When C14H26NiO6 (P-1) is calculated with r²SCAN+rVV10, the O 2p orbital occupancy per atom is 4.7 and the occupied O 2p band center relative to the valence band maximum is -4.74 eV.

When TlCoScF6 (C2/m) is calculated with r²SCAN+U, the Sc 3d orbital occupancy per atom is 1.0, the occupied Sc 3d band center relative to the valence band maximum is -4.86 eV, the F 2p orbital occupancy per atom is 5.6 and the occupied F 2p band center relative to the valence band maximum is -4.12 eV.

We ran DFT-r2SCAN on LaAu2Ga2Sn (P-3m1) and found that its Sn 5p orbital occupancy per atom is 2.6 and its normalized first moment of the occupied Sn 5p projected density of states about E_F is -3.62 eV.

We ran r²SCAN+rVV10 on (C8H14N2)Br2 (P-1) and found that its C 2p orbital occupancy per atom is 2.9, its occupied C 2p band center relative to the valence band maximum is -4.68 eV, its H 1s orbital occupancy per atom is 0.6, its occupied H 1s band center relative to the valence band maximum is -6.07 eV, its N 2p orbital occupancy per atom is 3.9 and its occupied N 2p band center relative to the valence band maximum is -7.68 eV.

We ran DFT-r2SCAN on Ca8Pt2Sn (C2/m) and found that its Pt 5d orbital occupancy per atom is 9.5, its normalized first moment of the occupied Pt 5d projected density of states about E_F is -3.13 eV, its Sn 5s orbital occupancy per atom is 1.8, its normalized first moment of the occupied Sn 5s projected density of states about E_F is -7.06 eV, its Sn 5p orbital occupancy per atom is 4.4 and its normalized first moment of the occupied Sn 5p projected density of states about E_F is -1.68 eV.

When CrNi5Ir6 (C2/m) is calculated with DFT-r2SCAN, the Cr 3d orbital occupancy per atom is 5.0, the normalized first moment of the occupied Cr 3d projected density of states about E_F is -2.57 eV, the Ni 3d orbital occupancy per atom is 8.7, the normalized first moment of the occupied Ni 3d projected density of states about E_F is -2.24 eV, the Ir 5d orbital occupancy per atom is 8.0 and the normalized first moment of the occupied Ir 5d projected density of states about E_F is -3.61 eV.

When CsAgPtF6 (P312) is calculated with DFT-r2SCAN, the Cs 5p orbital occupancy per atom is 6.0, the occupied Cs 5p band center relative to the valence band maximum is -6.15 eV, the Ag 4d orbital occupancy per atom is 9.9, the occupied Ag 4d band center relative to the valence band maximum is -0.58 eV, the Pt 5d orbital occupancy per atom is 7.4 and the occupied Pt 5d band center relative to the valence band maximum is -3.56 eV.

When RaCo2(PO4)2 (R-3) is calculated with r²SCAN+U, the Co 3d orbital occupancy per atom is 7.2, the occupied Co 3d band center relative to the valence band maximum is -2.85 eV, the P 3p orbital occupancy per atom is 1.1, the occupied P 3p band center relative to the valence band maximum is -5.98 eV, the O 2p orbital occupancy per atom is 5.1 and the occupied O 2p band center relative to the valence band maximum is -3.78 eV.

We ran DFT-r2SCAN on Sc4PtZnGa2 (R-3m) and found that its Sc 3d orbital occupancy per atom is 1.9, its normalized first moment of the occupied Sc 3d projected density of states about E_F is -2.21 eV, its Pt 5d orbital occupancy per atom is 9.0, its normalized first moment of the occupied Pt 5d projected density of states about E_F is -3.87 eV, its Zn 3d orbital occupancy per atom is 9.9 and its normalized first moment of the occupied Zn 3d projected density of states about E_F is -7.52 eV.

We ran DFT-r2SCAN on Co3Ni13 (Amm2) and found that its Co 3d orbital occupancy per atom is 7.7, its normalized first moment of the occupied Co 3d projected density of states about E_F is -3.11 eV, its Ni 3d orbital occupancy per atom is 8.8 and its normalized first moment of the occupied Ni 3d projected density of states about E_F is -2.43 eV.

We ran r²SCAN+rVV10 on Ba2ScGaS5 (Cmc21) and found that its Ba 5p orbital occupancy per atom is 6.0, its occupied Ba 5p band center relative to the valence band maximum is -11.60 eV, its Sc 3d orbital occupancy per atom is 1.6, its Ga 4s orbital occupancy per atom is 1.0, its occupied Ga 4s band center relative to the valence band maximum is -7.30 eV and its Ga 4p orbital occupancy per atom is 1.7.

When Ba3Pd (Cmcm) is calculated with r²SCAN+rVV10, the Ba 5p orbital occupancy per atom is 6.0, the normalized first moment of the occupied Ba 5p projected density of states about E_F is -14.40 eV, the Pd 4d orbital occupancy per atom is 9.7 and the normalized first moment of the occupied Pd 4d projected density of states about E_F is -2.79 eV.

When Ba7HfN6 (Pbcn) is calculated with DFT-r2SCAN, the Ba 5p orbital occupancy per atom is 5.9, the occupied Ba 5p band center relative to the valence band maximum is -12.54 eV, the Hf 5d orbital occupancy per atom is 2.6, the occupied Hf 5d band center relative to the valence band maximum is -1.94 eV, the N 2p orbital occupancy per atom is 4.6 and the occupied N 2p band center relative to the valence band maximum is -0.94 eV.

We ran DFT-r2SCAN on Sr3CuGa3 (C2/m) and found that its Cu 3d orbital occupancy per atom is 9.7, its normalized first moment of the occupied Cu 3d projected density of states about E_F is -3.11 eV, its Ga 4s orbital occupancy per atom is 1.5, its normalized first moment of the occupied Ga 4s projected density of states about E_F is -5.84 eV, its Ga 4p orbital occupancy per atom is 2.8 and its normalized first moment of the occupied Ga 4p projected density of states about E_F is -1.57 eV.

We ran r²SCAN+rVV10 on Cs2(SH)I (P2_1/m) and found that its I 5p orbital occupancy per atom is 5.7 and its occupied I 5p band center relative to the valence band maximum is -1.25 eV.

When Au6Zn2Al (C2/m) is calculated with DFT-r2SCAN, the Au 5d orbital occupancy per atom is 9.7, the normalized first moment of the occupied Au 5d projected density of states about E_F is -5.04 eV, the Zn 3d orbital occupancy per atom is 10, the normalized first moment of the occupied Zn 3d projected density of states about E_F is -7.85 eV, the Al 3p orbital occupancy per atom is 2.6 and the normalized first moment of the occupied Al 3p projected density of states about E_F is -4.61 eV.

We ran DFT-r2SCAN on Hf2NbGe6 (C222) and found that its Hf 5d orbital occupancy per atom is 3.3, its normalized first moment of the occupied Hf 5d projected density of states about E_F is -2.55 eV, its Nb 4d orbital occupancy per atom is 4.4, its normalized first moment of the occupied Nb 4d projected density of states about E_F is -2.23 eV, its Ge 4s orbital occupancy per atom is 1.4 and its normalized first moment of the occupied Ge 4s projected density of states about E_F is -8.40 eV.

We ran r²SCAN+rVV10 on BaMnSbF (P4/nmm) and found that its Sb 5p orbital occupancy per atom is 4.5, its occupied Sb 5p band center relative to the valence band maximum is -2.04 eV, its F 2p orbital occupancy per atom is 5.7 and its occupied F 2p band center relative to the valence band maximum is -5.79 eV.

We ran DFT-r2SCAN on Ta3Mo13 (Amm2) and found that its Ta 5d orbital occupancy per atom is 3.9, its normalized first moment of the occupied Ta 5d projected density of states about E_F is -2.57 eV, its Mo 4d orbital occupancy per atom is 5.2 and its normalized first moment of the occupied Mo 4d projected density of states about E_F is -2.71 eV.

We ran DFT-r2SCAN on Zr2Co (Immm) and found that its Zr 4d orbital occupancy per atom is 3.1, its normalized first moment of the occupied Zr 4d projected density of states about E_F is -1.86 eV, its Co 3d orbital occupancy per atom is 7.9 and its normalized first moment of the occupied Co 3d projected density of states about E_F is -2.03 eV.

We ran DFT-r2SCAN on BaPd4Ge4 (I4/m) and found that its Ba 5p orbital occupancy per atom is 6.0, its normalized first moment of the occupied Ba 5p projected density of states about E_F is -13.87 eV, its Pd 4d orbital occupancy per atom is 9.3, its normalized first moment of the occupied Pd 4d projected density of states about E_F is -3.70 eV, its Ge 4s orbital occupancy per atom is 1.6 and its normalized first moment of the occupied Ge 4s projected density of states about E_F is -8.64 eV.

We ran r²SCAN+rVV10 on C13H12N4O7 (P-1) and found that its C 2p orbital occupancy per atom is 2.6, its occupied C 2p band center relative to the valence band maximum is -5.22 eV, its H 1s orbital occupancy per atom is 0.6, its occupied H 1s band center relative to the valence band maximum is -6.22 eV, its O 2p orbital occupancy per atom is 4.5 and its occupied O 2p band center relative to the valence band maximum is -3.81 eV.

When YHf (P-6m2) is calculated with DFT-r2SCAN, the Y 4d orbital occupancy per atom is 2.2, the normalized first moment of the occupied Y 4d projected density of states about E_F is -1.21 eV, the Hf 5d orbital occupancy per atom is 2.9 and the normalized first moment of the occupied Hf 5d projected density of states about E_F is -1.05 eV.

When Sr2MgWN4 (Pmmn) is calculated with DFT-r2SCAN, the W 5d orbital occupancy per atom is 3.6, the occupied W 5d band center relative to the valence band maximum is -3.45 eV, the N 2p orbital occupancy per atom is 4.5 and the occupied N 2p band center relative to the valence band maximum is -2.06 eV.

We ran DFT-r2SCAN on CaIr2GaAs (P4/nmm) and found that its As 4s orbital occupancy per atom is 1.6, its normalized first moment of the occupied As 4s projected density of states about E_F is -12.86 eV, its As 4p orbital occupancy per atom is 3.6 and its normalized first moment of the occupied As 4p projected density of states about E_F is -5.45 eV.

When Sc2RhGe2 (P4/mbm) is calculated with DFT-r2SCAN, the Ge 4p orbital occupancy per atom is 3.1 and the normalized first moment of the occupied Ge 4p projected density of states about E_F is -3.32 eV.

We ran DFT-r2SCAN on Mg4Ag3Sn (R-3m) and found that its Ag 4d orbital occupancy per atom is 9.9, its normalized first moment of the occupied Ag 4d projected density of states about E_F is -5.46 eV, its Sn 5s orbital occupancy per atom is 1.8, its normalized first moment of the occupied Sn 5s projected density of states about E_F is -7.69 eV, its Sn 5p orbital occupancy per atom is 4.1 and its normalized first moment of the occupied Sn 5p projected density of states about E_F is -3.01 eV.

We ran r²SCAN+rVV10 on C14H23NO2 (P-1) and found that its C 2p orbital occupancy per atom is 2.9, its occupied C 2p band center relative to the valence band maximum is -4.26 eV, its H 1s orbital occupancy per atom is 0.7, its occupied H 1s band center relative to the valence band maximum is -4.93 eV, its O 2p orbital occupancy per atom is 4.7 and its occupied O 2p band center relative to the valence band maximum is -2.41 eV.

When Ca3Au4In2 (C2/m) is calculated with DFT-r2SCAN, the Au 5d orbital occupancy per atom is 9.7, the normalized first moment of the occupied Au 5d projected density of states about E_F is -4.66 eV, the In 5s orbital occupancy per atom is 1.5, the normalized first moment of the occupied In 5s projected density of states about E_F is -5.48 eV, the In 5p orbital occupancy per atom is 2.7 and the normalized first moment of the occupied In 5p projected density of states about E_F is -2.51 eV.

We ran DFT-r2SCAN on Ti4CoNiAs2 (Pm) and found that its As 4s orbital occupancy per atom is 1.6, its normalized first moment of the occupied As 4s projected density of states about E_F is -12.26 eV, its As 4p orbital occupancy per atom is 4.0 and its normalized first moment of the occupied As 4p projected density of states about E_F is -4.38 eV.

When Cs6Ho21Te34Cl (C2/m) is calculated with r²SCAN+rVV10, the Cs 5p orbital occupancy per atom is 6.0, the occupied Cs 5p band center relative to the valence band maximum is -8.62 eV, the Ho 5d orbital occupancy per atom is 1.9, the Te 5s orbital occupancy per atom is 1.7, the occupied Te 5s band center relative to the valence band maximum is -10.51 eV and the Te 5p orbital occupancy per atom is 4.6.

We ran DFT-r2SCAN on Sr2Au6Ga (Fm-3m) and found that its Au 5d orbital occupancy per atom is 9.8, its normalized first moment of the occupied Au 5d projected density of states about E_F is -4.55 eV, its Ga 4s orbital occupancy per atom is 1.4, its normalized first moment of the occupied Ga 4s projected density of states about E_F is -7.28 eV, its Ga 4p orbital occupancy per atom is 2.7 and its normalized first moment of the occupied Ga 4p projected density of states about E_F is -3.52 eV.